DFT results

According to r2SCAN, a Ga atom (bonded to 5 O; 3.11 Å from the defect) at interstitial H (charge -1; as H on metal; nearest metals In at 1.8 Å, In at 1.8 Å, Ga at 3.0 Å, Ga at 3.1 Å and In at 3.3 Å) in amorphous indium gallium oxide with an atomic In:Ga ratio of 2:1 (remark: not checked against measurements; a learned potential made the glass; usually not the lowest form at this charge; without the cell's charged background, about 0.2 eV higher per unit of positive charge; with the core hole its sign may differ) has an initial-state Ga 1s core-level binding energy shift relative to the Ga average in the defect-free film of 0.50 eV and an initial-state ΔBE(Ga 1s) vs. the same atom without the defect of 0.03 eV.